First-principles data

Within DFT-HSE06, LaSb3Se6 (P21/m) is found to have a theoretical bandgap energy of 1.03 eV.